DFT results

Within DFT (r2SCAN), W diffusion along the coincidence interface of Mo(110) with β-Si3N4(0001) (matched at 15:2 surface cells, rotated by 19.5°, Si3N4 strained by 3.6% and 1.5%) (remark: this method missed its lab check; an idealized interface) is found to have a segregation energy relative to the most stable site in bulk Mo (negative = favourable) of -0.02 eV.